First-principles data

compound; system; theory; remark; result
W(110) at zero adsorbate coverage; etch step Cl2(g) → 2 Cl (each on 3 W) (Cl2 breaking its Cl-Cl bond), surface area of 1.13 nm² per cell; rev-vdW-DF2//r2SCAN+rVV10; not checked against measurements; reaction energy relative to the separated reactants -5.66 eV
step c-[CH₂CHCHCHCH₂CHCHCH](ad) → c-[CH₂CHCHCHCHCHCHCH](ad) + H(ad) on the Si-terminated (011) facet of PtSi (b < a < c); -; optB88-vdW//rev-vdW-DF2; not checked against measurements; ΔE_r (each adsorbed species calculated separately) 0.13 eV
bare (0001) face of ruthenium; "reaction Ru(chd)(CO)3 → Ru(chd)(CO)3* (between the inhibitors; Ru(chd)(CO)3 = tricarbonyl(1,3-cyclohexadiene)ruthenium) at a full inhibitor layer of 3-hexyne (bound by hexyne → C6H9* + ½ H2; 3.2 per nm²), less one molecule per cell,, A = 1.57 nm² per cell"; optB88-vdW//r2SCAN+rVV10; "not checked against measurements; other bonds change too; the inhibitors move aside, over an unknown barrier"; reaction energy before product desorption, relative to the separated reactants -2.06 eV
conversion of adsorbed AlH₃F and adsorbed RuF₄ into adsorbed RuHF₄ and adsorbed AlH₂F on Al-terminated RuAl(100); -; optB88-vdW//rev-vdW-DF2; this method puts whole depositions too far uphill; ΔE_r (each adsorbed species calculated separately) 0.83 eV
bare (111) face of copper; "reaction NMe3 → C3H8N* + H* (by C-H scission; NMe3 = trimethylamine), A = 0.88 nm² per cell"; optB88-vdW//r2SCAN+rVV10; not checked against measurements; energy change from isolated reactants to adsorbed products, surface annealed 0.09 eV
splitting of surface-bound Ti(CH₃CH(CH₃)O)(NH₃) into Ti(NH₃) and CH₃CH(CH₃)O adsorbates on the nitrogen/titanium-terminated (100) face of TiN; -; r2SCAN+rVV10//rev-vdW-DF2; this method puts whole depositions too far uphill; ΔE_r (each adsorbed species calculated separately) 1.41 eV
reaction BC* → B* + C* on Al/Sc-terminated Al3Sc(111); -; r2SCAN+rVV10//rev-vdW-DF2; "not checked against measurements; the surface itself rearranges; an adsorbed atom has sunk below the surface"; ΔE_r (each adsorbed species calculated separately) 0.48 eV
splitting of CCHCHCCHCC* into co-products CHCCHCC* and CHC* on the (110) face of molybdenum; -; optB88-vdW//rev-vdW-DF2; not checked against measurements; ΔE_r (each adsorbed species calculated separately) -0.53 eV
splitting of NH₂NH* into co-products NH₂* and NH* on the (211) face of rhodium; -; rev-vdW-DF2; not checked against measurements; ΔE_r (each adsorbed species calculated separately) -1.54 eV
amorphous TiO₂ with 4.1 OH/nm²; "reaction O-H* + MoO2Cl2 → O-MoO2Cl* + HCl at a full inhibitor layer of butanethiol (bound by BuSH + OH* → C4H9S* + H2O; 2.7 per nm²), A = 1.46 nm² per cell"; ωB97M-V//r2SCAN+rVV10; "not checked against measurements; one patch of a glass that a learned potential made; other bonds change too; the separated products may be too high"; net reaction energy with reactants and products at infinite separation -0.36 eV
breakdown of Al(CH₃)₂Cl already adsorbed on Al/Rh-terminated RhAl(110) into Al(CH₃)Cl* and CH₃*; -; rev-vdW-DF2; this method puts whole depositions too far uphill; ΔE_r (each adsorbed species calculated separately) -0.15 eV
otherwise uncovered Si(001)-2×1 surface, one As atom buried just below the reacting site; reaction H* + H* → H2(g) (recombinative desorption) at neighbouring atoms of two dimers in one row (Si-H and Si-H), A = 2.36 nm² per surface cell; rev-vdW-DF2//r2SCAN+rVV10; "not checked against measurements; a bare dimer is flat rather than buckled in some state"; "E_rxn to fully separated products 1.72 eV; ΔE_r to the adsorbed product state, prior to desorption 2.26 eV"
W native oxide, modeled as a-WO₃ with 4.1 OH/nm²; reaction O-H* + HfCpCl3 → O-HfCl3* + CpH (HfCpCl3 = trichloro(cyclopentadienyl)hafnium), A = 1.46 nm² per cell; rev-vdW-DF2//r2SCAN+rVV10; "not checked against measurements; one patch of a glass that a learned potential made"; "reaction energy before product desorption, relative to the separated reactants -0.98 eV; net reaction energy with reactants and products at infinite separation -0.59 eV; energy of desorption of the volatile product 0.39 eV"
a-Si₃N₄ with 4.3 NH₂/nm² and 4.3 NH/nm²; "reaction APTES → SiC9H23NO3* (in which the surface's N-Si bond parts; APTES = (3-aminopropyl)triethoxysilane), A = 1.16 nm² per cell"; optB88-vdW//r2SCAN+rVV10; "not checked against measurements; its edge-sharing tetrahedra may be unusually reactive; one patch of a glass that a learned potential made; other bonds change too; the slab has a lower form"; energy change from isolated reactants to adsorbed products, surface annealed -1.79 eV
AlN(0001), with NH2 on three in four of the top Al atoms and NH3 on the rest; reaction N-H* + Mo(NMe2)4 → N-Mo(NMe2)3* + HNMe2 (Mo(NMe2)4 = tetrakis(dimethylamido)molybdenum), 1.00 nm² cell; optB88-vdW//r2SCAN+rVV10; "not checked against measurements; the polar slab has an unscreened field"; reaction energy between isolated reactants and isolated products, surface annealed -0.40 eV
the reaction Ru(EtCp)2* + H* → Ru(EtCp)* + EtCpH* on Ru/Si-terminated CsCl-type RuSi(110); EtCpH: 1-ethylcyclopentadiene; RPBE//rev-vdW-DF2; this method puts whole depositions too far uphill; ΔE_r (each adsorbed species calculated separately) -0.20 eV